LiSrAs [#62] by r2SCAN meta-GGA (remark: the doped crystal may be unstable) => electron-phonon coupling λ with 0.1 electrons per atom in r2SCAN 0.40, logarithmic mean energy of the phonons that couple with 0.1 electrons per atom in r2SCAN 13.1 meV, superconducting temperature by anisotropic theory with 0.1 electrons per atom in r2SCAN 0.8 K, superconducting temperature with 0.1 electrons per atom in r2SCAN 0.6 K
CdAlSbTe [#160] by HSE06, on the structure from r2SCAN => electronic permittivity in HSE06 8.69
Y2O2Te [I4/mmm], start: r²SCAN by GW (G0W0@r2SCAN) => computed band gap 2.3 eV
Ba4Bi2O [#107] by strained cells' stresses (r2SCAN) => longitudinal modulus, as AMSET was given it 58 GPa